We ran r2SCAN on a Zn atom (bonded to 4 O; 3.97 Å from the defect) at an O vacancy holding one H (charge -1; as H on metal; the missing O was bonded to 2 Ga and 1 Zn; nearest metals Ga at 1.4 Å, Ga at 1.6 Å, Zn at 1.7 Å, Zn at 3.2 Å and Zn at 3.3 Å) in amorphous oxide of Ga and Zn in the atomic ratio 1:5 (remark: not checked against measurements; a learned potential made the glass; it may ionize in a larger cell; metals trap two of the electrons, and in HSE06 such forms are almost never as stable as charge +1; without the cell's charged background, about 0.2 eV higher per unit of positive charge; with the core hole its sign may differ) and found that its initial-state Zn 1s binding-energy shift (relative to its element's mean in the defect-free film) is -0.34 eV and its initial-state Zn 1s binding-energy shift (relative to the same atom without the defect) is -0.05 eV.
When a Zn atom (bonded to 4 O; 3.71 Å from the defect) at an O vacancy holding one H (charge +1; as H on metal; the missing O was bonded to 3 In and 1 Zn; nearest metals In at 1.8 Å, Zn at 2.0 Å, In at 2.2 Å, Ga at 3.5 Å and Zn at 3.7 Å) in a-In–Ga–Zn–O with cation ratio In:Ga:Zn = 2:1:2 is calculated with r2SCAN (remark: not checked against measurements; a learned potential made the glass; includes a lasting rearrangement of the glass; without the cell's charged background, about 0.2 eV higher per unit of positive charge; with the core hole its sign may differ), the initial-state Zn 1s binding-energy shift (relative to its element's mean in the defect-free film) is 0.07 eV and the initial-state Zn 1s binding-energy shift (relative to the same atom without the defect) is 0.02 eV.